First-principles data

Crystal; Case; Functional; Remark; Result
gas-phase reaction Ge(NEtMe)4 → GeH(NEtMe)3 + MeN=CHMe; -; PBE0-D3(BJ); -; "absolute wavenumber of the transition state's imaginary normal mode 845 cm⁻¹; d_TS(C-H), breaking bond 1.478 Å; d_TS(Ge-N), breaking bond 2.256 Å; internuclear distance of the partially formed Ge-H bond in the activated complex 1.781 Å"
gas-phase reaction IrF6 + NH3 → IrF5(NH2) + HF; -; PBE0-D3(BJ); -; "absolute wavenumber of the transition state's imaginary normal mode 240 cm⁻¹; d_TS(N-H), breaking bond 1.710 Å; d_TS(Ir-F), breaking bond 2.563 Å; internuclear distance of the partially formed F-H bond in the activated complex 0.943 Å; internuclear distance of the partially formed Ir-N bond in the activated complex 2.551 Å"
the gas-phase reaction MoHF5 → MoF4 + HF; -; PBE0-D3(BJ); -; "absolute wavenumber of the transition state's imaginary normal mode 1017 cm⁻¹; d_TS(Mo-H), breaking bond 1.696 Å; d_TS(Mo-F), breaking bond 2.070 Å; internuclear distance of the partially formed F-H bond in the activated complex 1.282 Å"
the gas-phase reaction Si(OiPr)4 → SiH(OiPr)3 + Me2CO; -; PBE0-D3(BJ); -; "absolute wavenumber of the transition state's imaginary normal mode 483 cm⁻¹; d_TS(C-H), breaking bond 1.590 Å; d_TS(Si-O), breaking bond 2.072 Å; internuclear distance of the partially formed Si-H bond in the activated complex 1.571 Å"
gas-phase reaction MoOBr3 + H2 → Mo(O)HBr2 + HBr; -; PBE0-D3(BJ); -; "absolute wavenumber of the transition state's imaginary normal mode 498 cm⁻¹; H-H distance of the breaking bond at the TS 1.631 Å; d_TS(Mo-Br), breaking bond 2.796 Å; internuclear distance of the partially formed Br-H bond in the activated complex 1.462 Å; internuclear distance of the partially formed Mo-H bond in the activated complex 1.725 Å"
gas-phase reaction Mg(NMe2)2 → MgH(NMe2) + MeN=CH2; -; PBE0-D3(BJ); -; "absolute wavenumber of the transition state's imaginary normal mode 453 cm⁻¹; d_TS(C-H), breaking bond 1.854 Å; d_TS(Mg-N), breaking bond 2.101 Å; internuclear distance of the partially formed Mg-H bond in the activated complex 1.812 Å"
the gas-phase reaction La(NEtMe)3 + NH3 → La(NH2)(NEtMe)2 + HNEtMe; -; PBE0-D3(BJ); -; "absolute wavenumber of the transition state's imaginary normal mode 1266 cm⁻¹; d_TS(N-H), breaking bond 1.296 Å; d_TS(La-N), breaking bond 2.515 Å; internuclear distance of the partially formed N-H bond in the activated complex 1.337 Å; internuclear distance of the partially formed La-N bond in the activated complex 2.546 Å"
the gas-phase reaction Nb(NEtMe)5 → NbH(NEtMe)4 + MeN=CHMe; -; PBE0-D3(BJ); -; "absolute wavenumber of the transition state's imaginary normal mode 224 cm⁻¹; d_TS(C-H), breaking bond 1.869 Å; d_TS(Nb-N), breaking bond 2.467 Å; internuclear distance of the partially formed Nb-H bond in the activated complex 1.844 Å"
gas-phase reaction Ti(CH3CH(CH3)O)4 → TiH(CH3CH(CH3)O)3 + CH3C(CH3)O; -; PBE0-D3(BJ); -; "modulus of the imaginary harmonic frequency of the transition structure 119 cm⁻¹; d_TS(C-H), breaking bond 2.106 Å; d_TS(Ti-O), breaking bond 2.282 Å; titanium-hydrogen distance in the activated complex (bond being formed) 1.753 Å"
gas-phase reaction SiH3(NHiPr) → SiH3(NH2) + propene; -; PBE0-D3(BJ); -; "absolute wavenumber of the transition state's imaginary normal mode 1121 cm⁻¹; d_TS(C-H), breaking bond 1.728 Å; d_TS(N-C), breaking bond 1.648 Å; internuclear distance of the partially formed N-H bond in the activated complex 1.131 Å"
gas-phase reaction B(NEtMe)3 + NH3 → B(NH2)(NEtMe)2 + HNEtMe; -; PBE0-D3(BJ); -; "absolute wavenumber of the transition state's imaginary normal mode 1444 cm⁻¹; d_TS(N-H), breaking bond 1.258 Å; d_TS(B-N), breaking bond 1.660 Å; internuclear distance of the partially formed N-H bond in the activated complex 1.339 Å; internuclear distance of the partially formed B-N bond in the activated complex 1.634 Å"
gas-phase reaction SiMe3(NEtMe) → SiMe3(NHMe) + C2H4; -; PBE0-D3(BJ); -; "absolute wavenumber of the transition state's imaginary normal mode 830 cm⁻¹; d_TS(C-H), breaking bond 1.753 Å; d_TS(N-C), breaking bond 1.575 Å; internuclear distance of the partially formed N-H bond in the activated complex 1.128 Å"
gas-phase reaction Ga(Me-amd)3 + H2O → Ga(OH)(Me-amd)2 + HMe-amd; Me-amd: N,N'-dimethylacetamidinato; PBE0-D3(BJ); -; "absolute wavenumber of the transition state's imaginary normal mode 465 cm⁻¹; d_TS(O-H), breaking bond 1.132 Å; d_TS(Ga-N), breaking bond 3.060 Å; internuclear distance of the partially formed N-H bond in the activated complex 1.360 Å; internuclear distance of the partially formed Ga-O bond in the activated complex 1.930 Å"
the gas-phase reaction SnI4 + NH3 → SnI3(NH2) + HI; -; ωB97M-V; -; "absolute wavenumber of the transition state's imaginary normal mode 496 cm⁻¹; d_TS(N-H), breaking bond 1.491 Å; d_TS(Sn-I), breaking bond 4.227 Å; internuclear distance of the partially formed I-H bond in the activated complex 1.767 Å; internuclear distance of the partially formed Sn-N bond in the activated complex 2.059 Å"
gas-phase reaction Ba(OtBu)2 → Ba(OH)(OtBu) + Me2C=CH2; -; PBE0-D3(BJ); -; "absolute wavenumber of the transition state's imaginary normal mode 1017 cm⁻¹; d_TS(C-H), breaking bond 1.646 Å; d_TS(O-C), breaking bond 1.532 Å; internuclear distance of the partially formed O-H bond in the activated complex 1.088 Å"
gas-phase reaction As(OMe)3 + NH3 → As(NH2)(OMe)2 + MeOH; -; PBE0-D3(BJ); -; "absolute wavenumber of the transition state's imaginary normal mode 464 cm⁻¹; d_TS(N-H), breaking bond 1.411 Å; d_TS(As-O), breaking bond 2.157 Å; internuclear distance of the partially formed O-H bond in the activated complex 1.089 Å; internuclear distance of the partially formed As-N bond in the activated complex 2.072 Å"
the gas-phase reaction Ir(acac)3 → Ir(acac)2(CH3) + CH3C(O)CHCO; acac: acetylacetonate; PBE0-D3(BJ); a bond opens before this saddle, over an unknown barrier; "modulus of the imaginary harmonic frequency of the transition structure 350 cm⁻¹; C–C distance at the transition state (breaking bond) 1.753 Å; d_TS(Ir-O), breaking bond 2.175 Å; iridium-carbon distance in the activated complex (bond being formed) 2.249 Å"
gas-phase reaction SnH3(NEt2) → SnH4 + EtN=CHMe; -; PBE0-D3(BJ); -; "absolute wavenumber of the transition state's imaginary normal mode 1033 cm⁻¹; d_TS(C-H), breaking bond 1.499 Å; d_TS(Sn-N), breaking bond 2.352 Å; internuclear distance of the partially formed Sn-H bond in the activated complex 1.947 Å"
gas-phase reaction GaMe2Cl + HF → GaMe2F + HCl; -; PBE0-D3(BJ); -; "absolute wavenumber of the transition state's imaginary normal mode 116 cm⁻¹; d_TS(F-H), breaking bond 1.443 Å; d_TS(Ga-Cl), breaking bond 2.701 Å; internuclear distance of the partially formed Cl-H bond in the activated complex 1.374 Å; internuclear distance of the partially formed Ga-F bond in the activated complex 1.871 Å"
the gas-phase reaction Al(N(CH3)2)3 → AlH(N(CH3)2)2 + CH3NCH2; -; PBE0-D3(BJ); -; "modulus of the imaginary harmonic frequency of the transition structure 493 cm⁻¹; d_TS(C-H), breaking bond 1.822 Å; d_TS(Al-N), breaking bond 1.998 Å; aluminum-hydrogen distance in the activated complex (bond being formed) 1.71 Å"
gas-phase reaction InH2(NEt2) → InH2(NHEt) + C2H4; -; PBE0-D3(BJ); -; "absolute wavenumber of the transition state's imaginary normal mode 1101 cm⁻¹; d_TS(C-H), breaking bond 1.663 Å; d_TS(N-C), breaking bond 1.524 Å; internuclear distance of the partially formed N-H bond in the activated complex 1.162 Å"
the gas-phase reaction SiI3OCH(CH2N(CH3)2)(CH3) → CH3N(CH3)CH2CHCH2 + SiI3OH; -; PBE0-D3(BJ); -; "modulus of the imaginary harmonic frequency of the transition structure 876 cm⁻¹; d_TS(C-H), breaking bond 1.204 Å; d_TS(C-O), breaking bond 2.318 Å; oxygen-hydrogen distance in the activated complex (bond being formed) 1.555 Å"
gas-phase reaction Y(OMe)3 + NH3 → Y(NH2)(OMe)2 + MeOH; -; ωB97M-V; -; "absolute wavenumber of the transition state's imaginary normal mode 464 cm⁻¹; d_TS(N-H), breaking bond 1.486 Å; d_TS(Y-O), breaking bond 2.285 Å; internuclear distance of the partially formed O-H bond in the activated complex 1.101 Å; internuclear distance of the partially formed Y-N bond in the activated complex 2.323 Å"
gas-phase reaction W(OtBu)5 → W(OH)(OtBu)4 + Me2C=CH2; -; ωB97M-V; -; "absolute wavenumber of the transition state's imaginary normal mode 388 cm⁻¹; d_TS(C-H), breaking bond 1.177 Å; d_TS(O-C), breaking bond 2.860 Å; internuclear distance of the partially formed O-H bond in the activated complex 1.629 Å"
gas-phase reaction WHBr3 → WBr2 + HBr; -; PBE0-D3(BJ); -; "absolute wavenumber of the transition state's imaginary normal mode 516 cm⁻¹; d_TS(W-H), breaking bond 2.624 Å; d_TS(W-Br), breaking bond 2.677 Å; internuclear distance of the partially formed Br-H bond in the activated complex 1.450 Å"
gas-phase reaction Si(NHiPr)(NMe2)3 → Si(NH2)(NMe2)3 + propene; -; PBE0-D3(BJ); -; "absolute wavenumber of the transition state's imaginary normal mode 549 cm⁻¹; d_TS(C-H), breaking bond 1.816 Å; d_TS(N-C), breaking bond 1.578 Å; internuclear distance of the partially formed N-H bond in the activated complex 1.099 Å"
the gas-phase reaction SiH3(OPh) → SiH2 + phenol; -; PBE0-D3(BJ); -; "absolute wavenumber of the transition state's imaginary normal mode 1517 cm⁻¹; d_TS(Si-H), breaking bond 1.652 Å; d_TS(Si-O), breaking bond 1.902 Å; internuclear distance of the partially formed O-H bond in the activated complex 1.229 Å"
gas-phase reaction Bi(OiPr)3 + H2O → Bi(OH)(OiPr)2 + iPrOH; -; PBE0-D3(BJ); -; "absolute wavenumber of the transition state's imaginary normal mode 532 cm⁻¹; d_TS(O-H), breaking bond 1.321 Å; d_TS(Bi-O), breaking bond 2.292 Å; internuclear distance of the partially formed O-H bond in the activated complex 1.115 Å; internuclear distance of the partially formed Bi-O bond in the activated complex 2.303 Å"
the gas-phase reaction V(NHtBu)4 → V(NH2)(NHtBu)3 + Me2C=CH2; -; PBE0-D3(BJ); -; "absolute wavenumber of the transition state's imaginary normal mode 912 cm⁻¹; d_TS(C-H), breaking bond 1.724 Å; d_TS(N-C), breaking bond 1.562 Å; internuclear distance of the partially formed N-H bond in the activated complex 1.130 Å"
gas-phase reaction BMe2(NEt2) → BMe2(NHEt) + C2H4; -; PBE0-D3(BJ); -; "absolute wavenumber of the transition state's imaginary normal mode 1020 cm⁻¹; d_TS(C-H), breaking bond 1.784 Å; d_TS(N-C), breaking bond 1.693 Å; internuclear distance of the partially formed N-H bond in the activated complex 1.114 Å"
the gas-phase reaction SnCl3(NHiPr) → SnCl3(NH2) + propene; -; PBE0-D3(BJ); -; "absolute wavenumber of the transition state's imaginary normal mode 1212 cm⁻¹; d_TS(C-H), breaking bond 1.676 Å; d_TS(N-C), breaking bond 1.557 Å; internuclear distance of the partially formed N-H bond in the activated complex 1.155 Å"
the gas-phase reaction CF3CHCHC(CF3)O → CF2CCHC(CF3)O + HF; -; PBE0-D3(BJ); -; "modulus of the imaginary harmonic frequency of the transition structure 1583 cm⁻¹; d_TS(C-H), breaking bond 1.322 Å; d_TS(C-F), breaking bond 2.039 Å; fluorine-hydrogen distance in the activated complex (bond being formed) 1.206 Å"